{"formula": "VWIr2", "sg": "P4/mmm", "case": "neutral interstitial H, 32 atoms/cell", "xc": "PBEsol", "density of states within about 0.4 eV of the Fermi energy [states/eV per atom]": 0.738}
{"formula": "Zr6FeAs2", "sg": "P-62m", "xc": "PBEsol", "single-crystal elastic constant C33 [GPa]": 194.4, "single-crystal elastic constant C44 [GPa]": 78.25, "Poisson's ratio from the Hill-averaged bulk and shear moduli": 0.290, "polycrystalline longitudinal sound velocity [km/s]": 5.476, "polycrystalline transverse sound velocity [km/s]": 2.976, "elastic Debye temperature θD [K]": 372.3}
{"formula": "CdVO3", "sg": "Pnma", "xc": "PBEsol", "remark": "doubtful", "calculated largest energy gap near the Fermi level [eV]": 2.192}
{"formula": "(101)-oriented Zr4PtSi surface", "sg": "P4/mcc", "case": "4.2 Å thick", "xc": "WC", "density of states within about 0.2 eV of the Fermi energy [states/eV per atom]": 1.232}
{"formula": "Au16CdCu11Zn4", "sg": "C2/m", "xc": "HSE06", "remark": "doubtful", "density of states within about 0.4 eV of the Fermi energy [states/eV per atom]": 0.255}
{"formula": "chalcopyrite MgSiAs2", "case": "Sc atom occupying a Mg lattice site, sublattice concentration 1/16", "xc": "HSE06", "remark": "doubtful: it includes the strain energy of another functional's geometry", "energy of substitution [eV]": 0.3}
{"formula": "MgAg2SiSSe3", "sg": "Cm", "case": "Cl atom occupying a Se lattice site (site 1 of 2), sublattice concentration 1/12", "xc": "r²SCAN+D3(BJ)-ATM", "total spin moment ms of the cell [μB]": 1, "highest spin moment of any atom [μB]": 0.258}
{"formula": "NbVAs2Te2", "sg": "C2/c", "xc": "PET-OMat-S (machine-learned potential)", "compression modulus [GPa]": 80}
{"formula": "SrScSb", "sg": "P4/nmm", "case": "neutral missing Sr atom, 24-atom simulation cell, with respect to the elemental phases", "xc": "SevenNet-l3i5 (machine-learned potential)", "formation enthalpy [eV]": 1.3}
{"formula": "Sr2LaInTe4", "sg": "P2/m", "case": "neutral missing Sr atom (site 1 of 2), 32 atoms/cell", "xc": "r²SCAN+D3(BJ)-ATM", "remark": "doubtful: the moment doesn't fit the electron count, so bands are partly filled on this k-mesh", "total spin moment ms of the cell [μB]": 1.001, "highest spin moment of any atom [μB]": 0.137}
{"formula": "L12-ordered Au3Cu", "case": "Mn atom occupying a Cu lattice site, 12.5% Mn doping", "xc": "r²SCAN+rVV10", "density of states within about 0.4 eV of the Fermi energy [states/eV per atom]": 0.300, "DOS spin polarization near EF [%]": -4.55, "total spin moment ms of the cell [μB]": 4.794, "highest spin moment of any atom [μB]": 4.436}
{"formula": "(11-20)-oriented AuSnAs surface", "sg": "P3m1", "case": "5.9 Å thick", "xc": "r2SCAN", "surface energy σ [J/m2]": 0.6}
{"formula": "SnSi8C", "sg": "Cm", "xc": "r2SCAN", "cell parameter a [Å]": 19.77, "cell length b [Å]": 3.742, "c-axis length [Å]": 5.350, "ρ_calc [g cm⁻³]": 3.094, "average nearest-neighbor distance [Å]": 2.215, "interaxial angle β in the conventional cell [°]": 105.4}
{"formula": "lakargiite (CaZrO3)", "case": "Ta atom occupying a Ca lattice site, sublattice concentration 1/8", "xc": "r²SCAN+rVV10", "energy of substitution [eV]": 6.0}
{"formula": "TiMnTe4", "sg": "P-3m1", "case": "Sn atom occupying a Ti lattice site, sublattice concentration 1/4", "xc": "rVV10", "density of states within about 0.4 eV of the Fermi energy [states/eV per atom]": 0.629, "DOS spin polarization near EF [%]": -8.86, "highest spin moment of any atom [μB]": 3.262}
{"formula": "(001)-oriented Ta6RhPt5 surface", "sg": "Immm", "case": "5.9 Å thick", "xc": "r2SCAN", "vacuum work function [eV]": 4.6}
{"formula": "InSb-IV", "sg": "Cmcm", "case": "(110) surface, 13.0 Å film", "experimental value": "InSb (F-43m): work function = 4.75 eV (single crystal, (110) face, n-type)", "xc": "LDA", "vacuum work function [eV]": 4.6}
{"formula": "CsRhSe2", "sg": "R3m", "xc": "MACE-MPA-0 (machine-learned potential)", "lowest q = 0 optical phonon frequency ν_opt (minus sign if imaginary) [1/cm]": 52.21}
{"formula": "(100)-oriented TiPt5 surface", "sg": "Cmmm", "case": "3.9 Å thick", "xc": "MEAM (force field)", "surface energy σ [J/m2]": 2.6}
{"formula": "SrPd2InSn", "sg": "P4/nmm", "xc": "PBEsol", "cell parameter a [Å]": 4.606, "c-axis length [Å]": 10.74, "ρ_calc [g cm⁻³]": 7.785, "average nearest-neighbor distance [Å]": 2.814, "minimum nearest-neighbour distance [Å]": 2.618}
{"formula": "Hf3Ti4N7", "sg": "R-3m", "case": "Pb substituting for Hf (site 2 of 2), 11.1% Pb", "xc": "r2SCAN", "cell parameter a [Å]": 3.128, "c-axis length [Å]": 53.10, "average distance from the dopant site to its 6 nearest neighbors [Å]": 2.447, "volumetric strain based on volume per atom [%]": 2.638}
{"formula": "Y2TiNbGe2", "sg": "P-4m2", "case": "neutral Nb-on-Y antisite defect, 24 atoms/cell", "xc": "TM", "density of states within about 0.4 eV of the Fermi energy [states/eV per atom]": 0.799}
{"formula": "(100)-oriented Sr2ZnPAs surface", "sg": "P2_1/m", "case": "7.0 Å thick", "xc": "r2SCAN", "E_vac − E_CBM [eV]": 2.5}
{"formula": "Ag5InF8", "sg": "I-4", "case": "neutral F interstitial, 28 atoms/cell", "xc": "PBEsol", "total spin moment ms of the cell [μB]": 0.961, "highest spin moment of any atom [μB]": 0.263}
{"formula": "TiV2Sn", "sg": "P42/mmc", "case": "neutral V-on-Ti antisite, 32-atom cell, from the pure elements", "xc": "HSE06", "remark": "doubtful: it includes the strain energy of another functional's geometry", "formation enthalpy [eV]": -0.3}
{"formula": "(100)-oriented Pt4CuAl3 surface", "sg": "Fmmm", "case": "4.0 Å thick", "xc": "HSE06", "calculated Eg [eV]": 0.0}
{"formula": "ordered Hf0.25Zr0.25Ti0.5Se2", "sg": "C2/m", "case": "2D slab, layer count 2", "xc": "r²SCAN+D3(BJ)", "average nearest-neighbor distance [Å]": 2.587, "height difference Δz between the highest and lowest atoms [Å]": 9.246, "mean spacing of neighbouring layers [Å]": 6.119}
{"formula": "(110)-oriented Ti4CO surface", "sg": "I4_1md", "case": "7.4 Å thick", "xc": "PBEsol", "vacuum work function [eV]": 3.3}
{"formula": "Mg2Al3B10", "sg": "P6/mmm", "case": "Ag atom occupying a Mg lattice site, 25% Ag doping", "xc": "LDA", "density of states within about 0.4 eV of the Fermi energy [states/eV per atom]": 0.118}
{"formula": "2H-YCuO2", "sg": "P63/mmc", "case": "As substituting for O, 1 in 16", "xc": "vdW-DF2", "total spin moment ms of the cell [μB]": 1.001, "highest spin moment of any atom [μB]": 0.224}
{"formula": "Co3Ag", "sg": "P-6m2", "case": "(11-20) surface, 6.4 Å film", "xc": "EAM (force field)", "surface energy σ [J/m2]": 1.6}
{"formula": "Hf2N", "sg": "P-3m1", "xc": "TM", "density of states within about 0.2 eV of the Fermi energy [states/eV per atom]": 0.769, "⟨vF⟩ [10⁵ m/s]": 3.133}